Computed values

- bare Ge(100), with buckled dimers (p(2×2)), reaction TiCl4 → TiCl3* + Cl* (dissociative adsorption), 1.28 nm² cell: r²SCAN+rVV10 interatomic distance of the newly created Ti-Ge bond in the reaction product 2.53 Å, interatomic distance of the newly created Cl-Ge bond in the reaction product 2.19 Å